Simulation summary

oxidation of the Si-Si bond in the silicon cluster model Si(SiH3)(OH)2-SiH3 by H2O2 in aqueous solution, 2 additional explicit water molecules, 1 M etchant, stepwise oxidation by B3LYP-D4/C-PCM (remark: this method missed its lab check) => Gibbs free energy at 25 °C of the upper point relative to the lower point (points taken from the ωB97M-V barrier) 72.2 kJ/mol
amorphous 2:3:1 indium-gallium-zinc oxide, Ga atom (bonded to 4 O; 3.98 Å from the defect) at an O vacancy (charge 0; the missing O was bonded to 2 In and 2 Ga; nearest metals Ga at 1.6 Å, In at 2.0 Å, In at 2.2 Å, Ga at 2.2 Å and Zn at 3.5 Å) by HSE06 on r²SCAN geometries (remark: such values missed their lab check; a learned potential made the glass) => ⁷¹Ga quadrupole coupling C_Q (eQV_zz/h) 20.2 MHz
rhombohedral perovskite LaAlO3, Ni atom occupying an Al lattice site (Ni_Al), total magnetization (μB): 0 for q = +1, 1 for q = 0 by hybrid DFT (HSE06) => (0/+) level relative to the valence band maximum 1.24 eV, (0/+) level's depth below the conduction band minimum 4.23 eV
Br abstraction from ZrBr4* by adsorbed Al(CH3CH(CH2)CH3)2, giving Al(CH3CH(CH2)CH3)2Br* and ZrBr3*, on D023-structured ZrAl3(110) with Al termination by harmonic transition-state theory on rev-vdW-DF2 (remark: this method missed its lab check on barriers; further bonds break past the saddle) => log₁₀(k_1/s⁻¹), forward step, per site with θ = 1 for each adsorbed reactant, T = 200 °C 5.3, log₁₀(k_1/s⁻¹), forward step, per site with θ = 1 for each adsorbed reactant, T = 300 °C 6.7, log₁₀(k_1/s⁻¹), forward step, per site with θ = 1 for each adsorbed reactant, T = 400 °C 7.7, log10(k_rev/s⁻¹) at 300 °C, per site at unit coverages 10.7
ordered Hf0.5Zr0.5O2 (Pc), Y–La complex (Y_Hf–La_Hf), polar orthorhombic phase, Hf and Zr in alternate (001) planes, charge 0, atom: O with 1 O at 1.49 Å, 1 Zr at 2.15 Å, 1 Y at 2.25 Å and 1 La at 2.49 Å, 2.3 Å from the defect by r²SCAN ΔSCF (remark: such values missed their lab check) => initial-state component of the oxygen 1s XPS chemical shift, referenced to the same crystallographic site in the defect-free host 3.03 eV
inward C diffusion at the FM Co(0001) surface, 2.1 C atoms/nm², from the lowest-energy site within 2.15 Å below the surface to the lowest-energy site at a depth of 2.15–4.3 Å by RPBE on rescaled rev-vdW-DF2 geometries (remark: the same calculation in rev-vdW-DF2 missed its lab check; a lower route may have been missed) => overall activation barrier E_a (not ZPE-corrected) 1.70 eV
reaction Ru(C6H6)(chd)* → Ru(C6H6)* + chd* on Ru(10-15) precovered with 5.9 CO per nm², 1.69 nm² cell, chd: 1,3-cyclohexadiene by RPBE//rev-vdW-DF2 (remark: the barrier may be too high, as the path starts above the reactants' lowest state; any barrier to entering the layer is left out; DFT didn't follow the whole path) => E_TS − E(gas-phase reactant) 2.30 eV
a shorted capacitor of polar (Pca21) Hf0.5Zr0.5O2 (001) between W(110) electrodes, 8 cation planes thick, ordered alloy, bcc W strained to fit the film, abrupt single-domain model, polarization counted from cubic fluorite, with Ru in place of the metal of the electrode's first plane at its top interface, polarized toward the top interface, at the interface that the polarization points away from by r²SCAN+rVV10 (remark: not checked against measurements; an electrode reconstructed) => interlayer spacing between the last cation layer of the film and the first electrode layer 2.82 Å, buckling Δz of the first electrode plane 0.25 Å, total Bader charge in the interface-side half of the electrode slab 3.42 e/nm², Bader atomic charge averaged over the film's outermost O atoms -1.25 e, largest outward offset of the film's O from its terminal cation layer 1.49 Å
amorphous In-Ga oxide (In:Ga = 1:1), Ga atom (with a share of the trapped electrons; neighbours O at 1.83, 1.85 and 1.94 Å; nearest metal In at 2.57 Å; 1.59 Å from the defect) at an O vacancy (charge 0; the missing O was bonded to 1 In and 2 Ga; nearest metals In at 1.3 Å, Ga at 1.6 Å, In at 3.5 Å, Ga at 3.5 Å and Ga at 3.5 Å) by HSE06 on r²SCAN geometries (remark: such values missed their lab check; a learned potential made the glass; includes a lasting rearrangement of the glass) => ⁷¹Ga quadrupole coupling C_Q (eQV_zz/h) 19.3 MHz, quadrupolar asymmetry parameter η_Q 0.70
α-GaN, vacancy–Mn complex (Vac_N–Mn_Ga), charge -1, spin 2, about C1 symmetry, nucleus: Ga with 3 N at 1.95 to 1.98 Å, 2.83 Å from the atom with the most spin by hybrid DFT (HSE06) (remark: may be spin-contaminated; the isotropic part lacks core polarization) => A_iso(⁶⁹Ga) -69.1 MHz, anisotropic part (A∥ − a_iso)/2 of the ⁶⁹Ga hyperfine interaction -3.17 MHz
SiH2Cl2* → SiH2Cl* + Cl* on Co/Si-terminated CoSi(100) with 1.3 iPr-amd per nm², 1.56 nm² cell, iPr-amd: N,N'-diisopropylacetamidinate by rev-vdW-DF2 (remark: this method missed its lab check on clean surfaces' barriers; it may split as it lands; the barrier may be too high, as the path starts above the reactants' lowest state) => barrier height from the adsorbed reactant to the transition state 0.59 eV
atomic I on Si-terminated tetragonal WSi2(112) with 6.4 I per nm² preadsorbed, slab cell with a surface area of 1.24 nm² by optB88-vdW//rev-vdW-DF2 (remark: the same calculation in rev-vdW-DF2 missed its lab check on clean surfaces; the surface itself rearranges) => ΔE_ads (negative for stable adsorption) -2.11 eV, change in adsorption energy relative to the clean surface (positive = weaker binding) 0.64 eV
N on O's site near the interface of amorphous Al2O3 on amorphous InGaZnO4, 5.2 Å into the amorphous Al2O3 from interface 2, at a site bonded to 3 Al by hybrid DFT (HSE06) (remark: one site in one model; one charge is only metastable; a nearby site is lower; a lower state of another sort isn't counted; includes a wider rearrangement of the stack; not converged with the cell's size; an unsure charge correction; this method missed its lab check) => defect level (+4/+3) above E_V of a-InGaZnO4 3.02 eV, E_CBM(a-InGaZnO4) − ε(+4/+3) -0.40 eV, defect level (+4/+3) above E_V of a-Al2O3 2.71 eV, E_CBM(a-Al2O3) − ε(+4/+3) 2.73 eV
amorphous In-Zn mixed oxide with a molar In-to-Zn ratio of 1:5, O atom (bonded to 4 Zn; 3.28 Å from the defect) at an O vacancy holding one H (charge +1; as H on metal; the missing O was bonded to 1 In and 3 Zn; nearest metals Zn at 2.0 Å, Zn at 2.2 Å, In at 2.6 Å, Zn at 2.7 Å and Zn at 3.2 Å) by LAK on r²SCAN geometries (remark: such values missed their lab check; a learned potential made the glass) => ¹⁷O quadrupolar coupling constant C_Q 3.56 MHz
the reaction Ni(dmap)2* → Ni(dmap)* + dmap* on Al/Ni-terminated NiAl(110) precovered with 1.8 dmap per nm², 1.64 nm² cell, dmap: 1-dimethylamino-2-propoxide by rev-vdW-DF2 (remark: this method missed its lab check on clean surfaces' barriers; the layer rearranges into a higher form than its reference, and a lower one may exist; the search may have missed a lower arrangement of the layer; any barrier to entering the layer is left out; DFT didn't follow the whole path) => E_TS − E(gas-phase reactant) 0.26 eV
monoclinic (P21/c) HfO2 with Al on 6.25% of cation sites and H on 3.12% of anion sites, no applied stress, one SQS realization with cell contents Hf30Al2O62H2 by DFT (r2SCAN) (remark: not checked against measurements) => calculated bandgap (counting any defect levels) 4.5 eV
SiHCl3* → SiCl3* + H* over Si-terminated tetragonal MoSi2(112) in the presence of 4.0 N(CH3)2 per nm², slab cell with a surface area of 1.24 nm² by rev-vdW-DF2 (remark: this method missed its lab check on clean surfaces' barriers; the barrier may be too low, as DFT didn't follow the whole path) => barrier height from the adsorbed reactant to the transition state 0.99 eV, E_TS − E(gas-phase reactant) 0.67 eV
bare, distorted (100) surface of cubic TaN, F atom (bonded to Ta of the surface; one of 4 alike) of reacted SF4 (split into S (on Ta) and 4 × F (on Ta)), 0.65 nm⁻² coverage by PBEsol ΔSCF on r²SCAN+rVV10 geometries (remark: its lab check passed, but had no case like this; the thin slab distorts; the surface is metastable, as it has a lower form; the slab is probably too thin, so it may be 0.4 eV off; other products may be lower) => F 1s binding energy (referenced to the Fermi level, calibrated to one measured line) 684.17 eV
luzonite Ga3AlAs4 (P-43m), interstitial Pt, an ordered alloy by r²SCAN with HSE06 band edges (remark: a lower state may be missing; such peaks were too low in GaN) => vertical emission energy for radiative electron capture by the +1 state 1.24 eV
clean Mo(110), surface Mo atom (bonded to 10 Mo, and to C of the adsorbate; 0.1 Å above the adsorbate-free surface's top heavy atom) beside intact adsorbed CF3, 0.89 nm⁻² coverage by r²SCAN+rVV10 => shortest Mo–Mo bond 2.70 Å, d_max(Mo–Mo) 3.16 Å, surface–adsorbate Mo–C bond length 2.22 Å
V_Al near the Si3N4/Al0.25Ga0.75N interface on the polar faces of Al0.25Ga0.75N, IF 1, metal-face (0001) Al0.25Ga0.75N against Si3N4, depth 5.8 Å in Al0.25Ga0.75N, NN: 4 N by hybrid DFT (HSE06) (remark: one site in one model; not converged with the cell's size; this method missed its lab check) => ε(-2/-3) − E_VBM, Al0.25Ga0.75N 2.16 eV, trap level (-2/-3) below E_C of Al0.25Ga0.75N 1.57 eV, defect level (-2/-3) above E_V of a-Si3N4 1.33 eV, E_CBM(a-Si3N4) − ε(-2/-3) 3.12 eV
α-Al2O3 (R-3c), As on O's site, net spin 0 μB at charge +3 and 1 μB at charge +2, in a metastable form at charge +2 by HISS (remark: it has rearranged away from the named sites; one charge is never the lowest (negative U); such barriers missed their lab check, and real ones can be far lower) => Marcus barrier height for electron trapping at the defect with charge +3 0.63 eV, classical hole trapping barrier from configuration-coordinate potential energy curves, defect charge +2 before capture 1.37 eV, non-radiative hole-capture barrier by Marcus theory, starting from charge state +2 1.24 eV
transition state of the gas-phase abstraction Ti(CH3)2Cp2 + O → Ti(CH2)(CH3)Cp2 + OH, triplet pathway by ωB97X-D3(BJ) => interatomic distance R(C-H) of the cleaving bond 1.21 Å, Mayer bond order of the breaking C–H bond 0.64, distance between the O and H atoms of the bond being made 1.36 Å, MBO of the forming O–H bond 0.35
clean wurtzite ZnO(10-10), ordered monolayer of the phosphonic acid C6H6F9O3P (R-PO(OH)2 → RPO3H* + H*, R = 1H,1H,2H,2H-perfluorohexyl, H* on a surface anion), areal density 1.99 nm⁻², 1-molecule supercell by optB88-vdW on rev-vdW-DF2 geometries (remark: this kind of calculation missed its lab check; such changes were mostly too negative) => change in work function after coating, taken as the vacuum-level step with band bending neglected -0.18 eV